Simulation summary

* bare Co(0001), Co atom (in C5H5Co; bonded to 5 C, and to 3 Co of the surface) of the adsorbed product of the step Co(C5H5)(CO)* → Co(C5H5)* + CO* (earlier: CoCp(CO)2 dissociates at its bond to CO), coverage 1.19 per nm²: PBEsol ΔSCF on r²SCAN+rVV10 geometries (remark: its lab check passed, but had no case like this; the product may have lower forms; about the mean of a spin-split line; less sure for a transition metal in a compound) XPS chemical shift of Co 2p3/2 from the substrate component -0.07 eV